DFT results

Crystal; System; Functional; Remark; Result
Ga-Zn-O in the amorphous phase (Ga:Zn at. ratio 1:2); "Zn atom (bonded to 4 O; 3.43 Å from the defect) at an O vacancy holding one H (charge -1; as H on metal; the missing O was bonded to 1 Ga and 3 Zn; nearest metals Zn at 1.3 Å, Ga at 1.7 Å, Zn at 2.0 Å, Zn at 2.1 Å and Zn at 3.2 Å)"; LAK on r2SCAN geometries; "such values missed their lab check; a learned potential made the glass; it may ionize in a larger cell; metals trap two of the electrons, and in HSE06 such forms are almost never as stable as charge +1"; ⁶⁷Zn NMR quadrupolar coupling parameter C_Q 19.1 MHz
amorphous In-Zn oxide (In:Zn = 1:2); "Zn atom (neighbours O at 1.95, 2.01, 2.18 and 2.44 Å; H at 1.63 Å; nearest metal Zn at 2.65 Å; 1.63 Å from the defect) at interstitial H (charge -1; as H on metal; nearest metals Zn at 1.6 Å, Zn at 1.7 Å, In at 2.8 Å, Zn at 2.8 Å and Zn at 3.3 Å)"; LAK on r2SCAN geometries; "such values missed their lab check; a learned potential made the glass; usually not the lowest form at this charge"; "⁶⁷Zn NMR quadrupolar coupling parameter C_Q 30.4 MHz; η_Q 0.65"